[SevenNet-0 (machine-learned potential)] GaNiV4 (Cmmm, No. 65), (0 1 0) surface, t_film = 6.2 Å: surface formation energy = 3.30 J/m2